Simulation summary

According to RPBE on rescaled r²SCAN geometries, P bound to the Ta vacancy in tantalum mononitride (space group P-6m2, #187) (P in 2-fold N coordination) (remark: not checked against measurements; the small cell strains the interstitial, raising its energy) has an E_b of interstitial P to the vacancy (no ZPE, E_b > 0 for attraction) of 5.02 eV and a P–vacancy binding energy (relative to interstitial P, positive for attraction, with r2SCAN ZPE correction) of 5.06 eV.